Calculated properties

Formula & Symmetry & Case & Method & Remark & Result \\
\hline
YScInAlO6 & R3 & - & SCAN & doubtful & hole mass (harmonic mean over directions) 1.698 m_e \\
In2GaAlN4 & P3m1 & at 12 GPa & GW (G0W0 from PBE) & - & calculated band gap 1.5 eV \\